First-principles data

crystal & theory & remark & calculated forbidden gap width of the dielectric [eV] \\
\hline
amorphous Ga0.9Zn0.1O1.45 on InGaAs2 & dielectric-dependent PBE0 & a learned potential made the glass; this method failed its lab check & 4.538 \\
Ga₀.₉Y₀.₁O₁.₅ on top of single-layer WSe₂ & dielectric-dependent PBE0 & a learned potential made the glass; this method failed its lab check & 4.875 \\